Simulation summary

Compound; Symmetry; Functional; Remark; m_e* [m_0]
CsRb2InCl4 (cesium rubidium indium chloride); P2/m; DFT-HSE06; -; 0.69
NaLiPd3O4 (sodium lithium palladium oxide); Imm2; r2SCAN+rVV10; doubtful; 1.37
Pb4SSe2Te; P2/m; BEEF-vdW; doubtful; 0.17
AsGeMgP; I212121; DFT-PBEsol; -; 0.16
CO3Sr; R3m; MS-PBEl; -; 0.85
AlBGaP3; P3m1; SCAN+rVV10; -; 0.35
BrClSb2Se2; Cm; rVV10; -; 0.35
Na2ThAs2 (sodium thorium arsenide); P-3m1; mBJ; -; 0.89
CsAuCaTe2 (cesium gold calcium telluride); Cmme; DFT-PBEsol; -; 0.54
BaINaO6Sr; R3; DFT-r2SCAN; -; 0.59
Na8OSe3; Pm-3m; DFT (LDA); -; 0.23
C4CaMg3N8; R-3m; DFT-PBEsol; -; 0.90